When CoCuAl5 (R3m) is calculated with optPBE-vdW, the near-Fermi-level density of states (DOS, window half-width ≈ 0.2 eV) is 0.431 states/eV per atom, the spin polarisation near the Fermi level is -12.03 % and the maximum atom-resolved spin moment is 0.590 μB.
We ran DFT (PBEsol) on a (112̄0) slab of TiCuAl intermetallic (P6̄m2, no. 187) (8.4 Å film) and found that its near-Fermi-level density of states (DOS, window half-width ≈ 0.2 eV) is 1.001 states/eV per atom.
We ran r2SCAN meta-GGA on a (112̄0) slab of RhPtCu₂ intermetallic (R3m, no. 160) (5.3 Å film) and found that its near-Fermi-level density of states (DOS, window half-width ≈ 0.2 eV) is 1.113 states/eV per atom.
We ran r2SCAN meta-GGA on a (0001) slab of Rh₂In₃ intermetallic (P3̄m1, no. 164) (16.4 Å film) and found that its near-Fermi-level density of states (DOS, window half-width ≈ 0.2 eV) is 0.486 states/eV per atom.
When a (100) slab of Ba₂In₃Bi₂ intermetallic (C2/m, no. 12) (5.8 Å film) is calculated with HSE12s, the near-Fermi-level density of states (DOS, window half-width ≈ 0.2 eV) is 0.284 states/eV per atom.
We ran optB88-vdW on a (101̄0) slab of PPd₆Sb₂ (P6̄2m, no. 189) (18.0 Å film) and found that its near-Fermi-level density of states (DOS, window half-width ≈ 0.2 eV) is 0.460 states/eV per atom.
When a (100) slab of NbPd₄ intermetallic (I4/m, no. 87) (6.2 Å film) is calculated with r2SCAN meta-GGA, the near-Fermi-level density of states (DOS, window half-width ≈ 0.2 eV) is 0.855 states/eV per atom.
When triuranium silicide (I4/mcm, no. 140) is calculated with r2SCAN meta-GGA, the near-Fermi-level density of states (DOS, window half-width ≈ 0.2 eV) is 1.847 states/eV per atom.
When a (100) slab of TaRhCoZn intermetallic (I4̄m2, no. 119) (8.0 Å film) is calculated with r2SCAN meta-GGA, the near-Fermi-level density of states (DOS, window half-width ≈ 0.2 eV) is 0.737 states/eV per atom.
We ran DFT-LDA on a (010) slab of BaPdIn intermetallic (C2/m, no. 12) (4.7 Å film) and found that its near-Fermi-level density of states (DOS, window half-width ≈ 0.2 eV) is 0.553 states/eV per atom.
When a (0001) slab of WNi₃ intermetallic (P6₃/mmc, no. 194) (6.3 Å film) is calculated with r2SCAN meta-GGA, the near-Fermi-level density of states (DOS, window half-width ≈ 0.2 eV) is 0.638 states/eV per atom.
We ran r2SCAN meta-GGA on Pt5Pd4 (Immm) and found that its near-Fermi-level density of states (DOS, window half-width ≈ 0.2 eV) is 1.887 states/eV per atom.